First-principles data

Compound	Space group	Theory	Magnetic moment [μ_B/atom]
K2PbUS4	#10	r2SCAN+rVV10	0.00
Ti2Pd3In2	#166	r²SCAN	0.00
CuSbAsO6	#15	r²SCAN	0.00
Ti3Mo2Co	#123	r²SCAN	0.04
Na3AmTa4O12	#38	r²SCAN	0.34
TlPu2S6	#71	r²SCAN	1.00
PuRuSi	#62	r²SCAN	0.00
Pb3Cr2(PO4)4	P21/c	r2SCAN+U	0.00
NaPu2Cl8	#12	r2SCAN+rVV10	0.00
KCe2Cl4F3	#65	r2SCAN+U	0.20
Ca2CoSi2	#12	r²SCAN	0.00
K4AtO5	#79	r²SCAN	0.00
Cs2LaCeSe4	P-3m1	r2SCAN+rVV10	0.00
CsLiGd2S4	Cmcm	r2SCAN+rVV10	0.00
CrIrP	#62	r²SCAN	0.00
Li2CoBr4	P2/m	r2SCAN+U	0.00
La3GeS6	#36	r2SCAN+rVV10	0.00
La5Ag3	#123	r²SCAN	0.00
Tl2Cu3Br8	#12	r2SCAN+rVV10	0.00
Ba3BiZr2O9	#164	r²SCAN	0.07
Sr8Rh3TiO16	#121	r²SCAN	0.11
RaMn(PO4)F2	#14	r2SCAN+U	0.00
Ti2VGe	P4/mmm	r²SCAN	0.00
Ti3V3Ga2	#25	r²SCAN	0.00